- tetragonal ZrO2:Ti (P42/nmc, Ti at 12.5% of cations), in-plane lattice fixed to the polar phase's (111) plane at -2% biaxial strain, most stable orientation of this phase, one Zr28Ti4O64 special quasirandom structure: r2SCAN+rVV10 (remark: the tetragonal cell is distorted, and is tetragonal only on average) effective number of nearest neighbors of Ti 4.7
- Zr-alloyed PbTiO3 perovskite with 1 Zr on the Ti sublattice per 8 formula units, sp. gr. P4mm, zero applied stress: r2SCAN+rVV10 (remark: not checked against measurements; functionals give different forms of the perovskite cell) effective number of neighbours coordinating titanium 4.8, greatest distance of any Ti atom from its ideal site 0.38 Å, average length of the bonds to zirconium 2.053 Å, shortest Zr–X bond (X = any bonded atom) 1.959 Å, effective number of neighbours coordinating zirconium 5.3, greatest distance of any Zr atom from its ideal site 0.31 Å
- RP-phase Sr4Ti3O10 with 2 Hf_Ti per 2 f.u., lowest-energy configuration found, relaxed to zero stress, space group P21/c: r2SCAN+rVV10 (remark: not checked against measurements; the Ruddlesden-Popper cell can't hold tilts that may lower it; its symmetry isn't settled) effective number of neighbours coordinating titanium 6, greatest distance of any Ti atom from its ideal site 0.12 Å, average length of the bonds to hafnium 2.054 Å, shortest Hf–X bond (X = any bonded atom) 2.038 Å, effective number of neighbours coordinating hafnium 6, greatest distance of any Hf atom from its ideal site 0.00 Å
- Ce-alloyed BaTiO3 perovskite with 1 Ce on the Ti sublattice per 8 formula units, sp. gr. R3m, zero applied stress: r2SCAN+rVV10 (remark: not checked against measurements) effective number of neighbours coordinating titanium 4.6, greatest distance of any Ti atom from its ideal site 0.25 Å, average length of the bonds to cerium 2.193 Å, shortest Ce–X bond (X = any bonded atom) 2.183 Å, effective number of neighbours coordinating cerium 6, greatest distance of any Ce atom from its ideal site 0.06 Å